DFT results

Compound & Symmetry & Method & Result \\
\hline
YCrMnSi2 & I-4m2 & r²SCAN & Im ε_inter at ħω = 3 eV 15; Im ε_inter at ħω = 5 eV 8.2 \\
AuMnTe4 & No. 12 & r2SCAN+rVV10 & DOS at the Fermi level 0.38 per eV per atom \\
Sr3OS2 & No. 15 & r²SCAN & band-gap shift per unit pressure -48.8 meV/GPa; calculated band gap volume deformation potential 2.56 eV; calculated direct-gap volume deformation potential a_V 3.08 eV; incompressibility K 52.4 GPa \\
Pd2LaSrP2 & No. 194 & r²SCAN & unscreened plasma frequency 3.73 eV; Fermi velocity v_F (rms) 7.26 ×10⁵ m/s; product of resistivity and mean free path 26.3 ×10⁻¹⁶ Ω m²; ħω_p,min 0.53 eV; maximum plasma energy ħω_p 4.55 eV; ρλ along the most favorable axis 17.7 ×10⁻¹⁶ Ω m² \\